We ran DFT-r2SCAN on Pt2In2O7 in Fd-3m, #227 and found that its highest longitudinal-optic (LO) polar mode frequency is 723 cm^-1.
We ran DFT-r2SCAN on ε-tricopper antimonide and found that its frequency-pressure slope of the highest phonon mode is 2.7 cm-1/GPa, its mode Grüneisen parameter γ of the highest optical phonon is 1.22 and its bulk modulus B is 91 GPa.
We ran r2SCAN+rVV10 and r2SCAN on Cs3SbS3 in P213 (remark: signs depend on the cell's orientation) and found that its piezoelectric modulus d14 is 6.9 pC/N.
When Mg5Te4Se in P3m1 is calculated with r2SCAN+rVV10 and r2SCAN, the ν of the strongest IR band is 250 cm^-1, the intensity of the strongest infrared line is 1085 km/mol, the summed IR intensity ΣI_IR is 2695 km/mol and the highest longitudinal-optic (LO) polar mode frequency is 319 cm^-1.
We ran HSE06 with spin–orbit coupling on MoCoB in Pnma, #62 and found that its relaxation-time-normalized electrical conductivity of the undoped crystal parallel to the a axis at 300 K is 77 ×10¹⁸ per Ω m s, its relaxation-time-normalized electrical conductivity of the undoped crystal parallel to the a axis at 600 K is 89 ×10¹⁸ per Ω m s, its relaxation-time-normalized electrical conductivity of the undoped crystal parallel to the a axis at 900 K is 100 ×10¹⁸ per Ω m s, its b-axis electrical conductivity per relaxation time σ/τ of the undoped material at 300 K is 130 ×10¹⁸ per Ω m s, its b-axis electrical conductivity per relaxation time σ/τ of the undoped material at 600 K is 140 ×10¹⁸ per Ω m s and its b-axis electrical conductivity per relaxation time σ/τ of the undoped material at 900 K is 150 ×10¹⁸ per Ω m s.
We ran r2SCAN+U on SrMoSbO6 in P-31c (at 300 K) and found that its κ_ph ∥ a is 3.5 W m-1 K-1, its lattice thermal conductivity along the b axis is 3.5 W m-1 K-1 and its LTC along the c-axis is 2.1 W m-1 K-1.
When LaRhF6 in R-3 is calculated with DFT-r2SCAN (remark: has imaginary modes; without LO-TO splitting), the highest phonon wavenumber at q = 0 (without LO–TO splitting) is 576 cm^-1.
When AgCuHgSnS4 in I-4 is calculated with DFT-r2SCAN, the centroid of the Ag-projected phonon DOS is 68 cm^-1, the centroid of the Cu-projected phonon DOS is 114 cm^-1, the centroid of the Hg-projected phonon DOS is 53 cm^-1, the centroid of the Sn-projected phonon DOS is 138 cm^-1 and the centroid of the S-projected phonon DOS is 246 cm^-1.
When Ba2MnTaO6 in I4/mmm, #139 (absolute temperature 300 K) is calculated with r2SCAN+U, the phonon thermal conductivity is 6.8 W m-1 K-1, the isotopically pure lattice thermal conductivity is 6.9 W m-1 K-1, the lattice thermal conductivity κ_L for 100 nm grains is 4.7 W m-1 K-1, the thermal diffusivity α (lattice only) is 2.7 mm²/s, the volumetric heat capacity at constant volume is 2.51 MJ/(m³ K) and the mode-heat-capacity-weighted average anharmonic linewidth as a percentage of frequency is 1.7.
When Cr2(PO4)(P2O7) in C2/c, #15 is calculated with r2SCAN+U, the average on-site force constant of Cr is 392 N/m, the average on-site force constant of P is 901 N/m and the average on-site force constant of O is 351 N/m.
When Mg14CoFeO16 in P4/mmm is calculated with r2SCAN+U, the maximum phonon wavenumber is 689 cm^-1, the zone-center wavenumber ν_LO of the highest longitudinal mode is 682 cm^-1, the ⟨ω_ph⟩ is 385 cm^-1, the θ_D (from mean phonon frequency) is 739 K, the maximum phonon gap is 0 cm^-1 and the zero-point energy correction is 71.6 meV/atom.
When Ag2SnSeS2 in Cmc21 is calculated with HSE06 with spin–orbit coupling, the intrinsic Seebeck coefficient at 600 K is -635 μV K⁻¹ and the intrinsic Seebeck coefficient at 900 K is -419 μV K⁻¹.
We ran DFT-r2SCAN on YSc(AsO4)2 in I-4m2, #119 and found that its ε(0) is 12.0.
When aluminum niobate (AlNbO4) in Pnc2, #30 is calculated with DFT-r2SCAN, the highest longitudinal-optic (LO) polar mode frequency is 912 cm^-1.
We ran DFT-r2SCAN on Lu3Y13O24 in C2, #5 and found that its piezoelectric stress coefficient e_33 maximized over crystal orientation is 0.04 C m⁻², its effective d_33 along the optimum direction is 0.2 pC/N, its largest shear piezoelectric strain coefficient is 0.5 pC/N, its magnitude of the hydrostatic piezoelectric coefficient d_h is 0.1 pC/N, its largest longitudinal piezoelectric voltage constant is 2.0 mV m/N and its highest thickness coupling coefficient k_t² is 0.0 %.
We ran HSE06 with spin–orbit coupling on CaAuScSe3 in P21/m, #11 and found that its intrinsic thermopower at 300 K with a scattering rate proportional to the density of states is -183 μV K⁻¹, its intrinsic thermopower at 600 K with a scattering rate proportional to the density of states is -92 μV K⁻¹ and its intrinsic thermopower at 900 K with a scattering rate proportional to the density of states is -50 μV K⁻¹.